Computed values

Si(100)-(2×1), with one OH and one H on each dimer, and every OH on the same side of the row, recoil ejection of H from the surface, PKA: outermost H with 1 H–O bond to the surface, direction: outward normal, cell: 1.18 nm², temperature: 0 K; DFT-r2SCAN; length of its H-O bond to the surface (before the kick) 0.96 Å; Bader charge of the kicked H (before the kick) 0.63 e; mean Bader charge of the O bonded to it (before the kick) -1.44 e
wurtzite-structure ZnO containing 4.17 at.% sodium and 4.17 at.% scandium relative to total cations, σ = 0, single SQS configuration, Zn44Na2Sc2O48; DFT-PBEsol (remark: not checked against measurements); static permittivity perpendicular to c (at fixed strain) 9.57; static permittivity along c (at fixed strain) 10.76
non-polar orthorhombic (Pbcn) HfO2 with Sn on 3.12% of the cation sites and uncompensated vacancies on 1.56% of the O sites, stress-free, one quasi-random Hf31SnO63 cell; DFT-PBEsol (remark: not checked against measurements); energy relative to the polar Pca21 phase 64.0 meV per formula unit
porous organosilicate glass (SiCOH) with a CH3:Si ratio of 2:3 (Si27C18O45H54 model), reaction Si-O + HCl → Si-Cl + H-O of one molecule with one Si-O bond, minimum over the sampled bonds of this type; r2SCAN+rVV10 (remark: this method missed its lab check on reaction energies; the glass is a bond-switching model); reaction energy (from the free gas and the empty glass, negative if favourable) -0.22 eV
the gas-phase dissociative ionization e⁻ + BiBr3 → BiBr2⁺ + Br + 2 e⁻; CCSD(T)//ωB97X-D3(BJ) (remark: not checked against measurements); thermochemical threshold energy at 0 K 10.54 eV
the gas-phase dissociation SiHF2Br → SiF2Br + H; B2GP-PLYP-D3(BJ)//ωB97X-D3(BJ) (remark: not checked against measurements); bond dissociation energy at 0 K 3.97 eV
gaseous CH2Cl, name: chloromethyl radical; ωB97M-V//ωB97X-D3(BJ); adiabatic ionization energy 8.67 eV; adiabatic electron affinity 0.66 eV
ZnF2(110), reaction Zn* + 2 F* + 2 HI(g) → Zn vacancy + ZnI2(g) + 2 HF(g) at a top Zn atom (originally bonded to 5 F), in-plane supercell area: 1.65 nm2; rev-vdW-DF2//r2SCAN+rVV10 (remark: r2SCAN+rVV10 missed its lab check on which materials etch); overall reaction energy per atom removed 1.39 eV
clean Cu(111) surface, inhibitor layer of pyrrole (bound by pyrrole → C4H4N* + ½ H2), 1.48 nm² periodic slab model; r2SCAN+rVV10 (remark: this method missed its lab check on layers' densities and losses; the full layer is unfavourable at 200 °C and 100 Pa); saturation coverage (until sites run out or further molecules gain over 0.5 eV less than the first) 4.0 molecules per nm²
Al/Co-terminated CoAl(110) with one Co atom 2.1 Å below the surface replaced by O, O displaced from the lattice site after relaxation; RPBE on rescaled rev-vdW-DF2 geometries (remark: the same calculation in rev-vdW-DF2 missed its lab check on pure metals; metastable, as the impurity lies over 1 eV lower away from the site); substitution energy (O taken from gaseous H2O minus H2, Co returned to ferromagnetic solid Co) 1.81 eV; segregation energy (from the like site 4.1 Å deep, negative if this site is favored) -0.36 eV
substitutional N on the O site in amorphous In-Zn-O (In:Zn = 5:1), averaged across sites, EF at the CBM, relative to half the N2 and half the O2 energies; DD-PBE0 (remark: a learned potential made the glass; not checked against measurements, and a related check on crystals missed; a single hole may be bound too weakly); formation energy (charge 0) 4.69 eV
dissociation of [AlF2(H2O)4]⁺ into [AlF2(OH)(H2O)3] and H⁺ in aqueous solution; DLPNO-CCSD(T)/CBS//B3LYP-D4 plus ωB97M-V/SMD solvation with no outer waters and a literature proton hydration energy (remark: the same calculation in ωB97M-V/SMD missed its lab check; the method's mean absolute error on like measurements is 4.4 log units); pKa at 25 °C 6.4
a-InGaO (In:Ga = 1:2), nearest metal to an H on metal at an O vacancy holding one H (charge -1; with two electrons trapped on metals); r2SCAN ΔSCF (remark: not checked against measurements; a learned potential made the glass; without the cell's charged background, about 0.2 eV higher per unit of positive charge; some sites may ionize in a larger cell; most sites are probably less stable than at charge +1); core-level Ga 2p binding-energy shift (relative to its element's mean in the defect-free film, mean over 4 sites where that is Ga) -0.21 eV; core-level Ga 2p binding-energy shift (relative to its element's mean in the defect-free film, lowest of 4 sites where that is Ga) -0.50 eV; core-level Ga 2p binding-energy shift (relative to its element's mean in the defect-free film, highest of 4 sites where that is Ga) 0.12 eV
BaTiO3 in its perovskite form, (111)-oriented film under -2% biaxial strain, space group R3m, pseudocubic setting with a ≤ b ≤ c; DFT (LDA) (remark: not checked against measurements; the cell is polar, so this may be a frozen ferroelectric's response); ionic polarization from formal charges 11.8 μC/cm²
(-111)-oriented β-ZrF4 surface, reaction Zr(hfac)2* + F* + Hhfac(g) → Zr(hfac)3* + HF(g) at a top Zr atom (originally bonded to 6 F), in-plane supercell area: 1.80 nm2; r2SCAN+rVV10 (remark: not checked against measurements; a state may be metastable); reaction energy of the ligand's uptake -0.08 eV
gas-phase dissociation NiCp2 → NiCp + Cp; PBE0-D3(BJ)//ωB97X-D3(BJ) (remark: not checked against measurements); bond dissociation energy at 0 K 3.48 eV